Calculated properties

Calculations on a Ga atom (neighbours O at 1.89, 1.90, 1.92 and 2.10 Å; H at 1.71 Å; nearest metal In at 3.11 Å; 1.71 Å from the defect) at an O vacancy holding one H (charge +1; as H on metal; the missing O was bonded to 3 In and 1 Ga; nearest metals Ga at 1.9 Å, In at 2.2 Å, In at 2.4 Å, In at 2.5 Å and Ga at 3.4 Å) in amorphous multicomponent oxide with In, Ga and Zn cations in a mole ratio of 2:1:2 with HSE06 on r²SCAN geometries (remark: such values missed their lab check; a learned potential made the glass) yield a C_Q(⁷¹Ga) of 7.5 MHz and a η (EFG) of 0.72. With HSE06, we obtain for Ir at an interstitial site (Ir_i) in 4H-SiC [P6_3mc] (total magnetic moment 0 μB for q = +1 and 1 μB for q = 0) (remark: such values missed their lab check) an emission bandwidth at 0 K for electron capture by a center of charge +1 of 0.29 eV and a PL FWHM (0 K, hole capture, initial charge 0) of 0.34 eV. Calculations on an ordered monolayer of the thiol C8H18S (R-SH → RS* + ½ H2, R = octyl) on pristine TiN(100) with rev-vdW-DF2 (remark: not checked against measurements; a small difference, which magnifies errors) yield a ΔE_rxn per additional molecule for a coverage change from 3.20 to 3.74 nm⁻² (exothermic if negative) of -1.9 eV and a ΔE_rxn per additional molecule for a coverage change from 3.74 to 4.48 nm⁻² (exothermic if negative) of -2.0 eV. With PBE0-D3(BJ)//ωB97X-D3(BJ), we obtain for the gas-phase dissociative ionization e⁻ + LaMe → La + CH3⁺ + 2 e⁻ (remark: not checked against measurements; an atom's spin-orbit lowering may be too small) a 0 K thermochemical threshold energy of 12.61 eV. With LAK on r²SCAN geometries, we obtain for a Ga atom (bonded to 4 O at 1.84 to 1.86 Å) in low-density a-InGaZnO4 (ρ = 4.75 g/cm³) (defect-free, melt-quenched sample 3) (remark: such values missed their lab check; a learned potential made the glass) a C_Q(⁷¹Ga) of -4.2 MHz. With r²SCAN with HSE06 band edges + a hydrogenic model with r²SCAN's band mass, we obtain for Hf on the In site (Hf_In) in InN (remark: an unsure finite-size correction; spin-orbit coupling matters here, and is left out; less sure for a partly filled d or f shell; this method missed its lab check) a (0/+1) donor level above the valence band of 0.67 eV and a (0/+1) donor level below the conduction band of 0.01 eV. With rev-vdW-DF2//r²SCAN+rVV10, we obtain for AlMe3 adsorbed on amorphous Si3N4 with 4.3 NH2 and 4.3 NH per nm² (not dissociated, surface concentration 0.86E14 cm-2) (remark: not checked against measurements; one small patch, and a learned potential made the glass; the surface is metastable, as it has a lower form) a ΔE_ads relative to ½ Al2(CH3)6(g) of -1.02 eV. Calculations on SiGe (space group F-43m) doped with In to 1.5×10²¹ cm⁻³ (6.25% substitution of Si) (ordered alloy, periodically repeated neutral dopants, lattice constants fixed at the undoped r2SCAN values) with r2SCAN (remark: not checked against measurements) yield an average relative change in lattice parameter for an unconstrained cell of 0.577 %, a linear lattice strain per unit dopant concentration of 3.94 Å³ and a theoretical lattice-strain component of ΔE_g upon doping of 0.027 eV. Calculations on the etch step (*NH)2(*O)SiF + HF(g) → (*NH)(*O)SiF2···*NH2 (HF adding across the Si-N back bond; NH in place of two of the site's O neighbours) on α-cristobalite SiO2(101) with 4.9 single silanols per nm² (1.63 nm² cell) with r²SCAN+rVV10 yield a Bader charge of the reacting Si at the TS of 3.30 e, a Bader charge of the reacting N at the TS of -1.87 e, a Bader charge of the reacting F at the TS of -0.79 e and a Bader charge of the reacting H at the TS of 0.60 e. With optB88-vdW//rev-vdW-DF2, we obtain for RuCl3 adsorbed on Ru/Si-terminated CsCl-type RuSi(110) (remark: the same calculation in rev-vdW-DF2 missed its lab check) an adsorption energy E_ads (negative = bound) of -4.28 eV and a formation energy relative to Ru(s), HCl(g) and H2(g) of -1.83 eV. With scalar-relativistic r²SCAN, we obtain for the isolated neutral Ag–Tl diatomic system (lab energies for Ag on stationary Tl, classical scattering off the repulsive wall of the lowest electronic state found) (remark: not checked against measurements) a nuclear stopping cross-section ε_n at an incident energy of 153 eV of 401 eV Å², a nuclear stopping cross-section ε_n at an incident energy of 458 eV of 787 eV Å², a nuclear stopping cross-section ε_n at an incident energy of 1528 eV of 1510 eV Å² and a nuclear stopping cross-section ε_n at an incident energy of 4583 eV of 2540 eV Å². With r²SCAN with HSE06 band edges, we obtain for substitutional Cl (Cl_Ge) in Ge (remark: a further charge may be stable; this method missed its lab check) a maximum stable charge state, q_max of 1 e and a lowest stable charge state of -1 e.